Simulation summary

Task: estimate the RPBE result for Mn solute substituting for Fe at the screw dislocation with Burgers vector 1/2⟨111⟩ in Fe (Im-3m, #229) (Burgers vector 1/2⟨111⟩, line along ⟨111⟩, one defect per 7.4 Å of line).
Answer: nearest-neighbor distance of Mn in the bulk 2.49 angstrom and Lowdin charge of Mn, bulk 0.31 e

Q: What does DFT-r2SCAN give for substitutional Mn on the Ga site at the As-core 30° Shockley partial in GaAs (F-43m, #216) (Burgers vector 1/6⟨112⟩, line along ⟨110⟩, glide plane (111), core structure: glide set, with its core atoms paired along the line, one defect per 16.0 Å of line)?
A: The nearest-neighbor distance of Mn in bulk, q = -1 is 2.49 angstrom, the Löwdin charge of Mn in the bulk, charge state -1 is 1.06 e and the m_Hirshfeld(Mn) in the bulk, q = -1 is 4.35 μ_B.

Task: estimate the DFT-PBEsol result for substitutional Mn (Ir site) at the 1/2⟨110⟩ dislocation of edge character in Ir (Fm-3m, #225) (Burgers vector 1/2⟨110⟩, line along ⟨112⟩, glide plane (111), one defect per 9.4 Å of line).
Answer: nearest-neighbor distance of Mn in the bulk 2.68 angstrom, Lowdin charge of Mn, bulk 0.40 e and local magnetic moment of Mn in the bulk host (Hirshfeld partitioning) 2.25 μ_B

Task: estimate the DFT-r2SCAN result for Mn on Ga's site at the P core of the 30° Shockley partial in GaP (F-43m) (Burgers vector 1/6⟨112⟩, line along ⟨110⟩, glide plane (111), core structure: glide set, with its core atoms paired along the line, one defect per 15.4 Å of line).
Answer: nearest-neighbor distance of Mn in bulk, q = -1 2.4 angstrom, Löwdin charge of Mn in the bulk, charge state -1 1.06 e and m_Hirshfeld(Mn) in the bulk, q = -1 4.25 μ_B

Q: What does DFT-PBEsol give for substitutional Mn (Rh site) at the 1/2⟨110⟩ dislocation of edge character in Rh (Fm-3m, #225) (Burgers vector 1/2⟨110⟩, line along ⟨112⟩, glide plane (111), one defect per 9.3 Å of line)?
A: The nearest-neighbor distance of Mn in the bulk is 2.65 angstrom, the Lowdin charge of Mn, bulk is 0.50 e and the local magnetic moment of Mn in the bulk host (Hirshfeld partitioning) is 2.70 μ_B.

Q: What does DFT-PBEsol give for substitutional Mn (Ta site) at the 1/2⟨111⟩ dislocation of edge character in Ta (Im-3m, #229) (Burgers vector 1/2⟨111⟩, line along ⟨112⟩, glide plane (110), one defect per 8.0 Å of line)?
A: The nearest-neighbor distance of Mn in the bulk is 2.74 angstrom and the Lowdin charge of Mn, bulk is 0.34 e.

Q: What does DFT-r2SCAN give for interstitial Mn in amorphous SiO2 (charge 0, mean over cells' lowest sites) (remark: this method missed its lab check; a learned potential made the glass)?
A: The shortest Mn–X distance (X = any atom) is 1.88 angstrom.

Task: estimate the DFT-PBEsol result for substitutional Mn (Mo site) at the 1/2⟨111⟩ dislocation of edge character in Mo (Im-3m, #229) (Burgers vector 1/2⟨111⟩, line along ⟨112⟩, glide plane (110), one defect per 7.7 Å of line).
Answer: nearest-neighbor distance of Mn in the bulk 2.7 angstrom, Lowdin charge of Mn, bulk 0.42 e and local magnetic moment of Mn in the bulk host (Hirshfeld partitioning) 2.10 μ_B

Q: What does DFT-PBEsol give for substitutional Mn solute on the Ru site at the core of a basal-slip ⟨a⟩ edge dislocation in Ru (P63/mmc, #194) (Burgers vector 1/3⟨11-20⟩, line along ⟨1-100⟩, glide plane (0001), one defect per 9.3 Å of line)?
A: The nearest-neighbor distance of Mn in the bulk is 2.6 angstrom and the Lowdin charge of Mn, bulk is 0.33 e.

Q: What does DFT-r2SCAN give for Mn on Ga's site at the threading screw (c-type) dislocation in GaN (P63mc) (Burgers vector [0001], line along [0001], lowest core structure found, one defect per 10.4 Å of line)?
A: The nearest-neighbor distance of Mn in bulk, q = 0 is 1.92 angstrom, the Löwdin charge of Mn in the bulk, charge state 0 is 1.42 e, the m_Hirshfeld(Mn) in the bulk, q = 0 is 3.55 μ_B and the ΔV_rel (bulk, q = 0) is 1.3 Å³.

Q: What does DFT-PBEsol give for substitutional Mn (Al site) at the 1/2⟨110⟩ dislocation of edge character in Al (Fm-3m, #225) (Burgers vector 1/2⟨110⟩, line along ⟨112⟩, glide plane (111), one defect per 9.8 Å of line)?
A: The distance between Mn and its closest neighboring atom at the core is 2.55 angstrom, the q_Löwdin(Mn) at the dislocation core is 0.45 e, the local magnetic moment of Mn at the dislocation core (Hirshfeld partitioning) is 1.14 μ_B, the separation between the most favourable binding site and the centre of the dislocation core is 3.6 angstrom and the excess Voronoi volume of the lowest-energy site, evaluated in the undecorated dislocation core is -2.0 %.